Computed values

We ran r2SCAN meta-GGA on Li2 Mn2 Ni1 O6 (C2/m) and found that its density is 4.54 g/cm³ and its cohesive energy is 4.84 eV/atom.